Q: What does DFT (PBEsol) give for Cu2MnHfS4 (I-42m) (+2% biaxial strain in the (010) plane)?
A: The volume per atom is 19.6 Å3/atom.

Q: What does DFT (PBEsol) give for tetragonal ZnAc2O4 (zinc actinium oxide) (I4/mmm)?
A: The volume per atom is 14.6 Å3/atom.

Task: estimate the r2SCAN meta-GGA result for trigonal intermetallic Mn3Fe2Ni (P3m1).
Answer: volume per atom 13.3 Å3/atom

Task: estimate the HSE06 hybrid DFT result for PbBeZn2Te4 (P3m1).
Answer: volume per atom 30.7 Å3/atom

Q: What does HSE06 hybrid DFT give for triclinic Fe4As3PSe4 (P-1) (ordered, space group P-1, 50% unlike pairs)?
A: The volume per atom is 15.1 Å3/atom.

Q: What does r2SCAN meta-GGA give for tetragonal intermetallic CaPtPd2 (P4/mmm)?
A: The volume per atom is 17.0 Å3/atom.

Task: estimate the r2SCAN meta-GGA result for rhombohedral intermetallic V4Cr (R-3m).
Answer: volume per atom 12.8 Å3/atom

Task: estimate the r2SCAN meta-GGA result for rhombohedral CdGa4Sb4S (R3m) (under uniaxial strain of +2.4% in the [11-20] direction).
Answer: volume per atom 28.6 Å3/atom

Q: What does r2SCAN+SOC give for La3AsS3 (P21/m) (+1.6% uniaxial strain along [001])?
A: The volume per atom is 29.4 Å3/atom.

Task: estimate the r2SCAN+rVV10 result for Hf3S5Se (R3).
Answer: volume per atom 22.8 Å3/atom

Task: estimate the DFT-LDA result for Co2ZrSi2 (I4/mmm).
Answer: volume per atom 12.8 Å3/atom

Q: What does DFT (PBEsol) give for orthorhombic intermetallic Nb3Ru6Ti2Al (Immm)?
A: The volume per atom is 14.7 Å3/atom.

Task: estimate the N12 result for rhombohedral SbAl2B2As5 (R3m).
Answer: volume per atom 19.8 Å3/atom

Q: What does PET-OMat-S (machine-learned potential) give for rhombohedral KRuBi2O6 (potassium ruthenium bismuth oxide) (R3) (-1.2% isotropic strain within the (0001) plane)?
A: The volume per atom is 15.8 Å3/atom.

Task: estimate the r2SCAN meta-GGA result for monoclinic Li2HgSnSSe3 (Cm).
Answer: volume per atom 25.3 Å3/atom

Q: What does r2SCAN meta-GGA give for trigonal Ba2SrAl2SnSe9 (P-3m1)?
A: The volume per atom is 26.7 Å3/atom.